First-principles data

monoclinic HfO2 (P21/c), S on O's site next to Ti on Hf's site, charge -1, spin 1/2, on the O site with 3 Hf at a mean 2.08 Å, about C1 symmetry, nucleus: Hf with 7 O at 2.04 to 2.25 Å, 3.24 Å from the atom with the most spin by DD-PBE0 on HSE06 geometries → integrated spin magnetization in the atom's Voronoi volume 0.003 electrons